Computed values

wurtzite AlN doped with 8.33% Nd on the cation sites, stress-free, one quasi-random Al44Nd4N48 cell, lowest unconstrained path found for polarization reversal in 48 formula units | r2SCAN+rVV10 (remark: not checked against measurements) | polarisation switching barrier 65.0 meV per formula unit